Calculated properties

| Crystal | Symmetry | System | Functional | Remark | Result | observed |
|---|---|---|---|---|---|---|
| Pt2Pd3Zn2 | - | (100) film, about 13 Å thick (on the ordered crystal's own axes), with Ni for the outermost Pd | DFT-HSE06 | - | work function 4.50 eV | - |
| tetragonal Hg3ZnTe4 | I-42m, no. 121 | - | DFT-PBEsol | - | bulk modulus 44 GPa | - |
| monoclinic NbPt7 | C2/m, no. 12 | neutral v_Pt center (next to 1 Nb and 11 Pt), 32-atom simulation cell, Pt-rich chemical potentials | r2SCAN+SOC | doubtful: it includes the strain energy of another functional's geometry | defect formation energy 1.55 eV | - |
| BaSrPt | F-43m | Al substituting for Pt, 1 in 8 | DFT-r2SCAN | doubtful | substitution energy 2.45 eV | - |
| SrLa2Ag2Al7 | C2/m | In substituting for Ag, 1 in 6 | r2SCAN+SOC | doubtful: it includes the strain energy of another functional's geometry | substitution energy 0.20 eV | - |
| trigonal La9Co2NiBi3 | P-3m1, no. 164 | - | DFT-r2SCAN | - | energy of formation -0.54 eV/atom | - |
| tetragonal Pb4CdS3Se2 (100) surface | I4mm, no. 107 | 4.2 Å thick film | DFT-PBEsol | - | electron affinity 3.43 eV | - |
| orthorhombic SrCuSn2 (001) surface | Cmcm, no. 63 | 6.8 Å thick film | HSEsol | doubtful | density of states within about 0.2 eV of the Fermi level 0.469 states/eV per atom | - |
| tetragonal TaV4Mo5 (110) surface | P4/mmm, no. 123 | 8.7 Å thick film | DFT-r2SCAN | doubtful | density of states within about 0.2 eV of the Fermi level 0.819 states/eV per atom | - |
| beta-Lu2Si2O7 | - | Ta_Lu center, doped with 12.5% tantalum | DFT-PBEsol | - | net spin moment of the cell 2 μB; largest spin moment on one atom 0.942 μB | - |
| MgCrPd6 | Pmmm | V substituting for Cr, 1 in 4 | BEEF-vdW | doubtful | net spin moment of the cell 1.953 μB | - |
| orthorhombic Ti3Fe5RuSi3 | Imm2, no. 44 | - | DFT-PBEsol | - | bulk modulus 252 GPa | - |
| cubic Sc5CuSe8 | F-43m, no. 216 | - | DFT-PBEsol | - | mean electron mass 0.52 m_e | - |
| Hf2TaS3Se3 | P3m1 | neutral Se vacancy (site 3 of 3), 36-atom cell | r2SCAN+D3(BJ) | - | density of states within about 0.4 eV of the Fermi level 0.363 states/eV per atom | - |
| tetragonal NbRu3Ge2 | P4/mmm, no. 123 | neutral Ge_Nb center, pure-element reservoirs, 24-atom supercell | LAK | doubtful: it includes the strain energy of another functional's geometry | defect formation energy -0.18 eV | - |
| monoclinic Co2PdPtNi8 | C2/m, no. 12 | - | SevenNet-0 (machine-learned potential) | - | shear modulus (Hill average) 66.44 GPa; Young's modulus (Hill average) 182.9 GPa; highest zone-centre vibration of the computed cell 282.5 cm⁻¹; energy of mixing from CoPdNi4 and CoPtNi4 in the Cmmm structure -1.946 meV/atom; Poisson's ratio (Hill average) 0.377; longitudinal speed of sound in a polycrystal 5.643 km/s | - |
| rhombohedral Ti2SnN | R3m, no. 160 | - | PET-MAD-S 1.6 (machine-learned potential) | - | energy of formation -1.20 eV/atom | - |
| TaZn | P4/nmm | - | DFT-HSE06 | - | volume 17.0 Å³/atom | - |
| YNiZnSi2 | I-4m2 | - | MACE-MPA-0 (machine-learned potential) | - | lowest optical phonon at the zone centre (negative if imaginary) 87.18 cm⁻¹ | - |
| B2 PdAl | Pm-3m | Ti substituting for Al, 1 in 16 | DFT-r2SCAN | doubtful | substitution energy 0.76 eV | - |
| wurtzite-stannite Cu2HgGeS4 | Pmn21 | In substituting for Ge, 1 in 4 | DFT-HSE06 | doubtful: the k-mesh, or the interpolation on it, may be too coarse | computed widest gap near the Fermi level 1.185 eV | undoped Cu2HgGeS4 (high-temperature orthorhombic, Pmn21): band gap = 1.6 eV |
| Ga2SeSTe | Cc | - | MS-PBEl | - | median energy of the optical transitions 5.252 eV | - |
| hexagonal TaMo3S6Se2 | P-6m2, no. 187 | I_Se center, 1 in every 8 substituted | MACE-MPA-0 (machine-learned potential) | doubtful: it includes the strain energy of another functional's geometry | substitution energy 0.87 eV | - |
| cubic Ca3YAu4 | Im-3m, no. 229 | Mg_Ca center, 1 in every 12 substituted | DFT-r2SCAN | - | substitution energy 0.68 eV | - |